Calculated properties

1. amorphous Ga2O3, O atom (bonded to 3 Ga; 2.38 Å from the defect) at interstitial H (charge +1; as a hydroxyl; nearest metals Ga at 2.3 Å, Ga at 2.4 Å, Ga at 2.4 Å, Ga at 2.5 Å and Ga at 2.9 Å): HSE06 on r2SCAN geometries (remark: such values missed their lab check; a learned potential made the glass) ¹⁷O QCC (C_Q) 4.89 MHz
2. bixbyite In2O3 in Ia-3, W on In's site next to a vacancy of In, charge +1, spin 1/2, on the In site with 6 O at a mean 2.18 Å and the In site with 6 O at a mean 2.19 Å, about C1 symmetry, nucleus: In with 6 O at 2.10 to 2.27 Å, 2.22 Å from the atom with the most spin: HSE06 (remark: this charge is never the stable one; the isotropic part lacks core polarization) ¹¹⁵In isotropic hyperfine constant -73.0 MHz, ¹¹⁵In anisotropic HF coupling A$_{aniso}$ (A∥ = A$_{iso}$ + 2A_aniso) -2.57 MHz
3. BeO in P6$_{3}$mc, (0001) cleavage, wurtzite, cleaved between planes 1.65 Å apart, Be-terminated on one face and O-terminated on the other: PBEsol on rescaled r2SCAN geometries (remark: not checked against measurements; may depend on the slab's thickness) relaxed work of separation W$_{sep}$ in the 1×1 surface cell (both surfaces combined) 8.59 J m⁻², rigid W$_{sep}$ (both faces together, unrelaxed) 9.32 J m⁻²
4. TaSi$_{2}$ in P6$_{2}$22, solute Pd atoms, chemical-potential range limited by precipitation of the pure elements or by vacancies forming spontaneously, without other compounds as competing phases: RPBE on r2SCAN geometries (remark: the same calculation in r2SCAN missed its lab check) activation energy for Si-vacancy-mediated diffusion at equilibrium under Ta-rich conditions, referenced to the most stable site 1.88 eV, equilibrium activation energy for diffusion by the Si vacancy mechanism, relative to its most stable site (Si-rich limit) 2.62 eV
5. HfF4(100), ligand transfer F* + BCl3 → Cl* + BFCl2, which hands Cl to a top Hf atom (originally bonded to 6 F; already with 1 Cl in place of as many F), 1.52 nm² cell: r2SCAN+rVV10 (remark: not checked against measurements) ΔE$_{ads}$ before reaction (negative if bound) -0.62 eV, ΔE$_{rxn}$ (separated reactants → separated products) -0.07 eV, energy of the adsorbed products relative to the separated reactants, before desorption -0.47 eV, desorption energy (E$_{des}$) of the gas-phase product 0.40 eV
6. monolayer NbOFCl of NbOI$_{2}$ type, F-top and Cl-bottom, optimized from a polar starting geometry: LDA (remark: the same calculation in r2SCAN+rVV10 missed its lab check; it has no polar well) metal-site polar displacement along the M–O chains 0.001 angstrom
7. hexagonal La$_{2}$O$_{3}$ in P-3m1, substitutional B impurity at the La site: DD-RSH-CAM (remark: r2SCAN misplaces the host's 4f levels; the carriers may be the host's own; a charge may not be stable; the host's gap may be too wide) ε(3+/2+) − E$_{v}$ 1.66 eV, E$_{c}$ − ε(3+/2+) 4.57 eV, ε(2+/0) − E$_{v}$ 2.01 eV, E$_{c}$ − ε(2+/0) 4.22 eV
8. H atom transfer from adsorbed AlH$_{2}$(CH$_{3}$) to the Al-terminated Ni$_{2}$Al$_{3}$(10-11) surface, leaving AlH(CH$_{3}$)*: RPBE//rev-vdW-DF2 activation energy (E$_{a}$) relative to the adsorbed reactant state 0.29 eV, TS energy vs. gas-phase reactant -1.63 eV
9. bare Co(0001), band of the bend of NH bonded to C and two Co (mixed with the bend of CH bonded to two C; the highest in wavenumber of 3 such; one mode per cell) at the reacting site after the step aniline → NHPh* + H* (aniline dissociates at a bond to H), 0.8 nm² cell: PBEsol (remark: not checked against measurements; the product may have lower forms) absolute IR intensity A per cell (E-field perpendicular to the surface) 0.9 km/mol
10. (101)-oriented alpha-cristobalite SiO$_{2}$ with 4.9 Q3 Si-OH surface sites per nm², band of the symmetric C-H stretch of CH3 bonded to N (4 modes per cell) at the reacting site after the step Hf-O-H* + SiH(NMe2)3 → Hf-O-SiH(NMe2)2* + HNMe2 (earlier: HfCl4 binds at O-H and loses Cl as HCl, then H2O replaces the grafted group's Cl with OH, releasing HCl (three times)), 1.6 nm² per periodic cell: r2SCAN+rVV10 (remark: not checked against measurements; the product may have lower forms) absolute IR intensity A per cell (E-field perpendicular to the surface) 90 km/mol
11. gaseous Hf(OiPr)4, name: tetraisopropoxohafnium: binary-encounter-Bethe (BEB) theory on G0W0 levels//ωB97X-D3(BJ) (remark: not checked against measurements) Maxwellian EII rate coefficient at kT_e = 2 eV 9.1e-16 m³/s, Maxwellian EII rate coefficient at kT_e = 3 eV 8.1e-15 m³/s, Maxwellian EII rate coefficient at kT_e = 5 eV 5.7e-14 m³/s, Maxwellian EII rate coefficient at kT_e = 10 eV 3.1e-13 m³/s
12. product complex for the gas-phase ligand-exchange reaction MoHCl$_{4}$ + AlH$_{3}$ → MoH$_{2}$Cl$_{3}$ + AlH$_{2}$Cl, doublet state: ωB97X-D3(BJ) (ωB97X-V for some structures) entropy relative to the separated reactants at 298 K and 1 bar -145.8 J/(mol K)
13. adsorbate-free Ge(001)-(2×1) strained biaxially by −3.0% in the surface plane, neutral Sn atom on Ge's site, in-plane supercell area 1.20 nm²: r2SCAN+rVV10 (remark: this method missed its lab check) segregation energy to the first (top) atomic layer from the 9th (negative = energetically favored) -0.62 eV, segregation energy from the ninth to the second atomic layer, negative if favourable -0.28 eV, energy change on moving the atom from the ninth to the third layer, between dimer rows -0.24 eV, fourth-layer segregation energy between the dimer rows, referenced to the ninth layer, negative if favourable -0.14 eV, segregation energy from the ninth to the sixth atomic layer, negative if favourable -0.04 eV
14. Ge dangling bond backed by two Ge atoms and one Si atom near the interface of SiO$_{2}$ on Si$_{0.25}$Ge$_{0.75}$(001) at its own lattice constant, 0.5 Å into the Si0.25Ge0.75 from interface 2, total charge 0, reaction: Ge• + NH3 → Ge-NH2 + H: r2SCAN+rVV10 (remark: one path at one site in one model; the bonds that change differ from those named; the released atom ends up bonded, not free; the reactants have a lower arrangement; not checked against measurements) E$_{IS}$ relative to neutral DB + NH$_{3}$(g) -0.38 eV
15. a-Si$_{4}$O$_{5}$N$_{2}$, reaction Si-O + HBr → Si-Br + H-O of one molecule with one Si-O bond, for one representative 1.61 Å Si–O bond, attacked Si coordinated by 3 O and 1 N, leaving O by 2 Si, Si–O–Si angle 149°: r2SCAN on r2SCAN+rVV10 geometries (remark: the same calculation in r2SCAN+rVV10 missed its lab check on reaction energies; a learned potential made the glass; the attacked bond doesn't fully break) energy change on reaction, starting from the free gas and the gas-free glass (negative when favoured) 2.31 eV
16. alpha-Al$_{2}$O$_{3}$, pair made of a substitutional Zr impurity at the Al site and a substitutional Zr impurity at the Al site, charge -1, spin 1/2, about Ci symmetry, nucleus: O with 2 Al at 1.74 to 1.83 Å and 2 Zr at 2.09 to 2.12 Å, 2.09 Å from the atom with the most spin, mean of 2 alike: r2SCAN on HSE06 geometries (remark: in a test radical the isotropic part was over 25% off the all-electron value) ¹⁷O isotropic hyperfine coupling constant -1.93 MHz, ¹⁷O anisotropic HFCC A$_{aniso}$ (A∥ = A$_{iso}$ + 2A_aniso) -3.77 MHz
17. HCHO* → CH$_{2}$* + O* step on the (111) facet of Rh precovered with 1.3 hfac per nm², 1.57 nm² cell, hfac: hexafluoroacetylacetonate: harmonic transition-state theory on optB88-vdW//rev-vdW-DF2 (remark: the same calculation in rev-vdW-DF2 missed its lab check on clean surfaces' barriers; any barrier to entering the layer is left out) log10(reaction probability per collision from the gas) at 300 °C, site blocking by the layer ignored -3.0
18. amorphous In-Ga oxide (In:Ga = 2:1), Ga atom (neighbours O at 1.82, 1.87, 1.95, 2.12 and 2.19 Å; nearest metal In at 3.06 Å), defect-free, quenched sample 3: r2SCAN (remark: not checked against measurements; a learned potential made the glass) Ga 1s XPS binding energy shift (initial-state approximation) referenced to the mean of all Ga sites in the defect-free film -0.01 eV
19. PtSSe (Se-Pt-S from the top) on HfS$_{2}$ in the AbC BcA stacking, sites labeled bottom to top, uppercase for anions and lowercase for cations, strained to the same lattice parameter: HSE06-D3(BJ) on r2SCAN+rVV10 geometries (remark: not checked against measurements) potential step (top vacuum minus bottom vacuum) 734.3 mV
20. SiH$_{2}$Cl$_{2}$(ads) → SiHCl$_{2}$(ads) + H(ads) on WSi$_{2}$(112) (tetragonal, Si termination, W precoverage 18.5 nm⁻²), slab cell with a surface area of 1.24 nm²: rev-vdW-DF2 (remark: this method missed its lab check on clean surfaces' barriers; the layer is metastable; only an estimate, as no saddle converged; a reactant or product has no intact minimum; further bonds break past the saddle) TS energy vs. gas-phase reactant -3.77 eV
21. Si$_{0.5}$Ge$_{0.5}$(100)-(2 × 1) with singly H-capped dimer atoms and 6.5 × 10¹⁴ cm⁻² of added O, recoil ejection of O from the surface, kick along the outward normal to O, 1 O-Ge and 1 O-Si bonds to the surface, 1.23 Å below the highest atom, 1.22 nm² cell at 0 K, one trajectory at 11.4 eV recoil: r2SCAN molecular dynamics atomic-sphere magnetic moment of the O at t = 4.67 fs 0.00 μ_B, atomic-sphere magnetic moment of the O at t = 9.81 fs 0.00 μ_B, atomic-sphere magnetic moment of the O at t = 14.9 fs 0.50 μ_B, atomic-sphere magnetic moment of the O at t = 22.41 fs 0.69 μ_B, atomic-sphere magnetic moment of the O at t = 31.24 fs 1.10 μ_B, atomic-sphere magnetic moment of the O at t = 44.22 fs 1.19 μ_B
22. amorphous In-Ga-Zn-O (In:Ga:Zn = 1:2:1), Zn atom (neighbours O at 1.94, 1.96 and 2.05 Å; H at 1.66 Å; nearest metal Ga at 2.91 Å; 1.66 Å from the defect) at an O vacancy holding one H (charge +1; as H on metal; the missing O was bonded to 1 In and 2 Zn; nearest metals Zn at 1.9 Å, In at 1.9 Å, Zn at 1.9 Å, Ga at 3.5 Å and Ga at 3.7 Å): LAK ΔSCF on r2SCAN geometries (remark: not checked against measurements; a learned potential made the glass; includes a lasting rearrangement of the glass; without the cell's charged background, about 0.2 eV higher per unit of positive charge) E$_{B}$(Zn 2p) − ⟨E$_{B}$(Zn 2p, defect-free film)⟩ 0.54 eV
23. N substituting for O near the a-HfO$_{2}$/a-InGaZn$_{4}$O$_{7}$ interface, 0.8 Å into the amorphous InGaZn4O7 from interface 2, at a site bonded to 1 Hf + 1 In + 2 Zn, Fermi level at the VBM of amorphous InGaZn4O7, against N2 molecules and O2 molecules: HISS (remark: one site in one model; not checked against measurements) formation energy, charge state 0 4.91 eV, formation energy, charge state -1 6.99 eV
24. amorphous In-Zn oxide (In:Zn = 1:3), O atom (neighbours Zn at 1.95 Å (which has 4 O), Zn at 2.14 Å (5 O), In at 2.24 Å (5 O), In at 2.27 Å (6 O)), defect-free, quenched sample 6, 1 eV broadening, energy scale calibrated to ZnO's measured peak: r2SCAN with half a core hole (remark: such values missed their lab check; a learned potential made the glass) rising-edge energy at 0.25 Mb in the O K-edge absorption spectrum 531.33 eV, centroid energy of the O K-edge absorption spectrum between 528 and 548 eV 538.03 eV, location of the 1st of 3 maxima in the O K-edge absorption cross-section 534.7 eV, energy of the 2nd of 3 maxima in the oxygen K-edge X-ray absorption spectrum 536.8 eV, energy of the 3rd of 3 absorption maxima at the oxygen K edge 541.0 eV